Computed values

At the HSE06 hybrid DFT level, Ca3F2Nb4O12 (R-3m) shows an ε_inf of 4.34, a refr. index of 2.08, an optical birefringence of 0.068, a sub-gap reflectivity R of 0.123 and an electronic polarizability α_e of 35.6 Å³ per formula unit. According to HSE06 hybrid DFT, Al2TeSe4 (I4/m) has an ε_inf of 7.91, a refr. index of 2.81, an optical birefringence of 0.631, a sub-gap reflectivity R of 0.226 and an electronic polarizability α_e of 30.1 Å³ per formula unit. At the HSE06 hybrid DFT level, MnAl2Se2S2 (C2) shows an ε_inf of 4.89, a refr. index of 2.21, an optical birefringence of 0.019, a sub-gap reflectivity R of 0.142 and an electronic polarizability α_e of 22.1 Å³ per formula unit. At the HSE06 hybrid DFT level, GaLa2O7Sb (Imma) shows an ε_inf of 4.04, a refr. index of 2.01, an optical birefringence of 0.032, a sub-gap reflectivity R of 0.113 and an electronic polarizability α_e of 17.6 Å³ per formula unit. Experimentally, MoO3 (Pnma) has an electronic permittivity of 5 (300 K, average over directions) and a refractive index of 2.3. At the r2SCAN and r2SCAN+rVV10 level, MoO3 (Pc) shows an ε_inf of 5.52, an ionic permittivity of 26.4, a refr. index of 2.35, an optical birefringence of 0.605, a sub-gap reflectivity R of 0.162 and an electronic polarizability α_e of 7.26 Å³ per formula unit. At the r2SCAN and HSE06 level, Li2CuO2 (C2/m) shows an ε_inf of 3.62, an ionic permittivity of 4.00, a refr. index of 1.90, an optical birefringence of 0.305, a sub-gap reflectivity R of 0.097 and an electronic polarizability α_e of 5.08 Å³ per formula unit. At the HSE06 hybrid DFT level, Na3Fe(PO4)2 (C2/c) shows an ε_inf of 2.90, a refr. index of 1.70, an optical birefringence of 0.095, a sub-gap reflectivity R of 0.067 and an electronic polarizability α_e of 14.6 Å³ per formula unit. According to HSE06 hybrid DFT, KNiH9C2O10 (P-1) has an ε_inf of 2.38, a refr. index of 1.54, an optical birefringence of 0.142, a sub-gap reflectivity R of 0.045 and an electronic polarizability α_e of 15.4 Å³ per formula unit. At the r2SCAN and r2SCAN+rVV10 level, CdNaSb (Pnma) shows an ε_inf of 13.7, an ionic permittivity of 8.83, a refr. index of 3.70, an optical birefringence of 0.440, a sub-gap reflectivity R of 0.331 and an electronic polarizability α_e of 15.3 Å³ per formula unit. At the HSE06 hybrid DFT level, emplectite BiCuS2 shows an ε_inf of 10.6, a refr. index of 3.26, an optical birefringence of 0.179, a sub-gap reflectivity R of 0.281 and an electronic polarizability α_e of 15.7 Å³ per formula unit. According to HSE06 hybrid DFT, BiFMoO4 (C2/m) has an ε_inf of 3.55, a refr. index of 1.89, an optical birefringence of 0.079, a sub-gap reflectivity R of 0.094 and an electronic polarizability α_e of 13.6 Å³ per formula unit. According to r2SCAN+U and HSE06, cobalt hydroxychloride (C2/m) has an ε_inf of 3.03, an ionic permittivity of 2.75, a refr. index of 1.74, an optical birefringence of 0.032, a sub-gap reflectivity R of 0.073 and an electronic polarizability α_e of 9.46 Å³ per formula unit.